DFT results

r2SCAN run on TaRuRhZn (F-43m) finished: enthalpy of formation = -0.6 eV per atom